DD-RSH-CAM gives Se on F's site in rutile MgF2 (space group P42/mnm) a r_min(Se–F), charge state q = +2 of 1.92 angstrom, a Se off-site displacement, q = +2 of 1.54 angstrom, a r_min(Se–F), charge state q = +1 of 2.49 angstrom, a Se off-site displacement, q = +1 of 0.68 angstrom, a r_min(Se–Mg), charge state q = 0 of 2.36 angstrom and a Se off-site displacement, q = 0 of 0.13 angstrom.
HSE06 predicts that substitutional Se on the F site (Se_F) in fluorite calcium fluoride has a r_min(Se–F), charge state q = +5 of 1.80 angstrom, a Se off-site displacement, q = +5 of 2.08 angstrom, a r_min(Se–F), charge state q = +3 of 1.94 angstrom, a Se off-site displacement, q = +3 of 1.80 angstrom, a r_min(Se–F), charge state q = +1 of 2.08 angstrom and a Se off-site displacement, q = +1 of 0.03 angstrom.